Simulation summary

tetragonal FIPu (P4/nmm) by r²SCAN+rVV10 => average partial charge on plutonium by Bader partitioning 1.58 e, average partial charge on iodine by Bader partitioning -0.73 e, average partial charge on fluorine by Bader partitioning -0.85 e
ZnTiMo(PO4)3 (R3c) by r²SCAN+U => average partial charge on zinc by Bader partitioning 1.48 e, average partial charge on titanium by Bader partitioning 2.47 e, average partial charge on molybdenum by Bader partitioning 2.13 e, average partial charge on phosphorus by Bader partitioning 3.90 e, average partial charge on oxygen by Bader partitioning -1.48 e
orthorhombic PdSc4Te (Pnma) by r2SCAN meta-GGA => average partial charge on scandium by Bader partitioning 1.21 e, average partial charge on palladium by Bader partitioning -2.92 e, average partial charge on tellurium by Bader partitioning -1.91 e
tetragonal InSn2Y5 (I4/mcm) by r2SCAN meta-GGA => average partial charge on yttrium by Bader partitioning 1.39 e, average partial charge on indium by Bader partitioning -2.52 e, average partial charge on tin by Bader partitioning -2.08 e
LaSc2Al (P4/mmm) by r2SCAN meta-GGA => average partial charge on lanthanum by Bader partitioning -0.18 e, average partial charge on scandium by Bader partitioning 0.98 e, average partial charge on aluminum by Bader partitioning -1.78 e
rhombohedral Cs3Dy3S8Zr (R-3m) by r²SCAN+rVV10 => average partial charge on cesium by Bader partitioning 0.81 e, average partial charge on dysprosium by Bader partitioning 1.96 e, average partial charge on zirconium by Bader partitioning 2.24 e, average partial charge on sulfur by Bader partitioning -1.32 e
VCrFe14 (Cmmm) by r2SCAN meta-GGA => average partial charge on vanadium by Bader partitioning 0.84 e, average partial charge on chromium by Bader partitioning 0.44 e, average partial charge on iron by Bader partitioning -0.09 e
rhombohedral HfTe8Tl3Y3 (R-3m) by r²SCAN+rVV10 => average partial charge on thallium by Bader partitioning 0.51 e, average partial charge on yttrium by Bader partitioning 1.84 e, average partial charge on hafnium by Bader partitioning 1.89 e, average partial charge on tellurium by Bader partitioning -1.12 e
orthorhombic Am2K2O10Ti3 (Fmm2) by r2SCAN meta-GGA => average partial charge on potassium by Bader partitioning 0.84 e, average partial charge on americium by Bader partitioning 2.12 e, average partial charge on titanium by Bader partitioning 2.30 e, average partial charge on oxygen by Bader partitioning -1.28 e
orthorhombic IrNi5Rh6 (Cmmm) by r2SCAN meta-GGA => average partial charge on nickel by Bader partitioning 0.22 e, average partial charge on rhodium by Bader partitioning -0.14 e, average partial charge on iridium by Bader partitioning -0.22 e
La6PdSb2 (P-62m) by r²SCAN+rVV10 => average partial charge on lanthanum by Bader partitioning 0.92 e, average partial charge on palladium by Bader partitioning -1.93 e, average partial charge on antimony by Bader partitioning -1.80 e
tetragonal OSb3Sr4Tl (I4/mcm) by r²SCAN+rVV10 => average partial charge on strontium by Bader partitioning 1.42 e, average partial charge on thallium by Bader partitioning 0.02 e, average partial charge on antimony by Bader partitioning -1.40 e, average partial charge on oxygen by Bader partitioning -1.52 e
monoclinic P2Se3SnY6 (C2/m) by r2SCAN meta-GGA => average partial charge on yttrium by Bader partitioning 1.77 e, average partial charge on tin by Bader partitioning -1.94 e, average partial charge on phosphorus by Bader partitioning -2.04 e, average partial charge on selenium by Bader partitioning -1.52 e
triclinic AsCaSe3 (P1) by r²SCAN+rVV10 => average partial charge on calcium by Bader partitioning 1.51 e, average partial charge on arsenic by Bader partitioning 0.49 e, average partial charge on selenium by Bader partitioning -0.67 e
orthorhombic GaO4Ta (Pbcn) by r2SCAN meta-GGA => average partial charge on gallium by Bader partitioning 2.04 e, average partial charge on tantalum by Bader partitioning 3.07 e, average partial charge on oxygen by Bader partitioning -1.28 e
ZrNiAl2 (Pnma) by r2SCAN meta-GGA => average partial charge on zirconium by Bader partitioning 1.34 e, average partial charge on nickel by Bader partitioning -3.13 e, average partial charge on aluminum by Bader partitioning 0.89 e